rev-vdW-DF2//r²SCAN+rVV10 gives the etch step (*Si)3Si(CH3) + H2O(g) + H2O(g) → (*Si)3Si(OH) + CH4(g) + H2O(g) (H2O replacing CH3, with a second H2O as the proton's relay) on CH₃-terminated Si(111) (one CH₃ per top-layer Si) (simulation box with 1.15 nm² in-plane area) (remark: not checked against measurements) a co-adsorption energy of the two reactant molecules (negative if bound) of -0.45 eV, an E_rxn (non-interacting products minus non-interacting reactants) of -0.88 eV, an E(adsorbed products) − E(separated reactants) of -1.24 eV and a total desorption energy of the two gaseous products of 0.37 eV.